According to r2SCAN, N-adsorbed RhSi(010) surface in the MnP structure, 1 N atom per cell (142 Å² surface cell) has a mean length of the Rh–N bonds joining the added atoms to the substrate of 2.35 angstrom and a mean length of the Si–N bonds joining the added atoms to the substrate of 1.76 angstrom. At the r2SCAN level, fcc Rh(111) with a thin TiN capping layer generated by melt-quench (layer of 44 atoms per nm², mean of 2 samples, 100 Å² surface cell) (remark: a learned potential made the layer) shows a mean length of the Rh–N bonds joining the added atoms to the substrate of 2.10 angstrom and a mean length of the Rh–Ti bonds joining the added atoms to the substrate of 2.81 angstrom.